TaWAl6 in P4/mmm, tetragonal by PBE (remark: doubtful: it includes the strain energy of another functional's geometry) -> E_form -0.2 eV/atom
Fe7Si4 in P-6m2, hexagonal by AM05 (remark: doubtful: it includes the strain energy of another functional's geometry) -> E_form -0.3 eV/atom